Calculated properties

## Sc3BBi in No. 221
r2SCAN results
crystal density: 5.77 g/cm^3
cohesive energy Ec: 4.76 eV per atom
electronic density of states at the Fermi level N(EF): 0.557 per eV per atom

## InGaV2O6 in No. 8
r2SCAN+U results
crystal density: 5.57 g/cm^3
ΔE vs. competing phases: 8 meV per atom

## ErMn2Ge2 in No. 139
r2SCAN results
crystal density: 7.91 g/cm^3
ΔE vs. competing phases: -39 meV per atom
electronic density of states at the Fermi level N(EF): 0.51 per eV per atom

## Co2InAlO6 in No. 14
r2SCAN+U results
crystal density: 5.61 g/cm^3
ΔE vs. competing phases: 42 meV per atom

## ZrSn2Se6 in No. 164
r2SCAN+rVV10 results
crystal density: 5.68 g/cm^3
cohesive energy Ec: 4.05 eV per atom

## Nb10V14GaSn7H2 in No. 47
r2SCAN results
crystal density: 7.69 g/cm^3
ΔE vs. competing phases: 55 meV per atom
cohesive energy Ec: 4.87 eV per atom
electronic density of states at the Fermi level N(EF): 0.70 per eV per atom

## HfWO4 in P21/c
r2SCAN results
crystal density: 10.40 g/cm^3
ΔE vs. competing phases: 25 meV per atom
cohesive energy Ec: 7.21 eV per atom
electronic density of states at the Fermi level N(EF): 0.07 per eV per atom

## TlPd2TiO5 in No. 65
r2SCAN results
crystal density: 7.82 g/cm^3
ΔE vs. competing phases: 117 meV per atom
cohesive energy Ec: 4.73 eV per atom
electronic density of states at the Fermi level N(EF): 0.15 per eV per atom

## CsOs3W2O14 in No. 166
r2SCAN+U results
crystal density: 5.97 g/cm^3
ΔE vs. competing phases: 117 meV per atom
electronic density of states at the Fermi level N(EF): 0.19 per eV per atom

## MgTaO3 in No. 60
r2SCAN results
crystal density: 7.64 g/cm^3
ΔE vs. competing phases: 38 meV per atom
cohesive energy Ec: 6.59 eV per atom

## Fe4C in I4/mmm
r2SCAN results
crystal density: 7.29 g/cm^3
ΔE vs. competing phases: 150 meV per atom
cohesive energy Ec: 5.11 eV per atom
electronic density of states at the Fermi level N(EF): 0.67 per eV per atom

## CuZn9O10 in No. 1
r2SCAN+U+rVV10 results
crystal density: 5.79 g/cm^3
ΔE vs. competing phases: 35 meV per atom

## Bi2Pt3S6 in No. 164
r2SCAN+rVV10 results
crystal density: 8.28 g/cm^3
cohesive energy Ec: 4.23 eV per atom

## MnCoB in Pnma
r2SCAN results
crystal density: 7.24 g/cm^3
ΔE vs. competing phases: 56 meV per atom
cohesive energy Ec: 5.04 eV per atom
electronic density of states at the Fermi level N(EF): 0.48 per eV per atom

## Cu3O2 in I41/amd
r2SCAN+U results
crystal density: 6.34 g/cm^3
ΔE vs. competing phases: 94 meV per atom

## Mn3Ni2Be20Al5 in No. 5
PBEsol results
crystal density: 3.69 g/cm^3
ΔE vs. competing phases: -38 meV per atom
electronic density of states at the Fermi level N(EF): 0.32 per eV per atom

## CrSn3P4 in No. 147
r2SCAN+rVV10 results
crystal density: 4.80 g/cm^3
ΔE vs. competing phases: 84 meV per atom
cohesive energy Ec: 3.66 eV per atom
electronic density of states at the Fermi level N(EF): 0.23 per eV per atom

## MnFeAl4 in P4/mmm
r2SCAN results
crystal density: 4.54 g/cm^3
ΔE vs. competing phases: 35 meV per atom
cohesive energy Ec: 3.93 eV per atom
electronic density of states at the Fermi level N(EF): 0.21 per eV per atom

## CrGe4 in P-3m1
r2SCAN results
crystal density: 5.45 g/cm^3
ΔE vs. competing phases: 39 meV per atom
cohesive energy Ec: 3.77 eV per atom
electronic density of states at the Fermi level N(EF): 0.05 per eV per atom

## Ag3VO4 in No. 121
r2SCAN results
crystal density: 5.99 g/cm^3
ΔE vs. competing phases: 38 meV per atom

## Ni3TiTe5 in No. 11
r2SCAN+rVV10 results
crystal density: 6.82 g/cm^3
ΔE vs. competing phases: 44 meV per atom
cohesive energy Ec: 3.96 eV per atom
electronic density of states at the Fermi level N(EF): 0.55 per eV per atom

## Ga3WN5 in No. 36
r2SCAN results
crystal density: 8.03 g/cm^3
ΔE vs. competing phases: 105 meV per atom
cohesive energy Ec: 4.98 eV per atom

## NiPd2O3 in Cm
r2SCAN+U results
crystal density: 7.72 g/cm^3
ΔE vs. competing phases: 113 meV per atom
electronic density of states at the Fermi level N(EF): 0.26 per eV per atom

## Co8GeS8 in No. 225
r2SCAN results
crystal density: 5.01 g/cm^3
ΔE vs. competing phases: 160 meV per atom
cohesive energy Ec: 4.17 eV per atom
electronic density of states at the Fermi level N(EF): 0.89 per eV per atom

## Ti15MnC15H in No. 166
r2SCAN results
crystal density: 4.92 g/cm^3
ΔE vs. competing phases: 35 meV per atom
cohesive energy Ec: 6.83 eV per atom
electronic density of states at the Fermi level N(EF): 0.24 per eV per atom

## KZn2Po2 in No. 2
r2SCAN results
crystal density: 5.89 g/cm^3
ΔE vs. competing phases: 99 meV per atom
cohesive energy Ec: 2.09 eV per atom

## Cs3Au3Bi2 in No. 11
r2SCAN results
crystal density: 6.97 g/cm^3
ΔE vs. competing phases: 21 meV per atom
cohesive energy Ec: 2.56 eV per atom

## Cd3MnFe7GaS16 in C2
r2SCAN results
crystal density: 3.63 g/cm^3
ΔE vs. competing phases: 44 meV per atom
cohesive energy Ec: 3.81 eV per atom

## InGa2Ge3 in No. 40
r2SCAN results
crystal density: 5.75 g/cm^3
ΔE vs. competing phases: 52 meV per atom
cohesive energy Ec: 3.23 eV per atom
electronic density of states at the Fermi level N(EF): 0.22 per eV per atom

## Ag2ZnSb in No. 129
r2SCAN+rVV10 results
crystal density: 8.70 g/cm^3
ΔE vs. competing phases: 37 meV per atom
cohesive energy Ec: 2.70 eV per atom
electronic density of states at the Fermi level N(EF): 0.29 per eV per atom

## Zr3Se5 in No. 12
r2SCAN+rVV10 results
crystal density: 5.77 g/cm^3
ΔE vs. competing phases: -7 meV per atom
cohesive energy Ec: 5.53 eV per atom
electronic density of states at the Fermi level N(EF): 0.37 per eV per atom

## CuGa2Si2N5 in Cc
r2SCAN results
crystal density: 5.26 g/cm^3
ΔE vs. competing phases: 105 meV per atom
cohesive energy Ec: 5.04 eV per atom